Computed values

HfZrO₄ (hafnium zirconate) (Pc, no. 7), La_{Hf}–V_{O}, polar orthorhombic phase, Hf and Zr in alternate (001) planes, charge -2, spin 1/2, on the O site with 2 Hf and 1 Zr at a mean 2.11 Å, about C1 symmetry, nucleus: Zr with 7 O at 2.00 to 2.29 Å, with the most spin | DD-PBE0 on HSE06 geometries (remark: not checked against measurements) | CQ(⁹¹Zr): -30.4 MHz
monoclinic zirconium(IV) oxide (P2₁/c, no. 14), Li_{Zr} defect, charge -2, spin 1/2, about C1 symmetry, nucleus: Zr with 7 O at 2.03 to 2.25 Å, 2.17 Å from the atom with the most spin | r2SCAN on HSE06 geometries (remark: this charge is never the stable one; the sign means little, as η is near 1) | CQ(⁹¹Zr): 11.7 MHz